DFT results

When Au3In [I4/mmm] is calculated with DFT (PBEsol), the N(E) within ~0.2 eV of E_F is 0.309 states/eV per atom and the mean Fermi velocity ⟨v_F⟩ is 11.23 10⁵ m/s.

When Sc3Au2Zn4 [C2/m] is calculated with r2SCAN+SOC, the N(E) within ~0.2 eV of E_F is 0.493 states/eV per atom.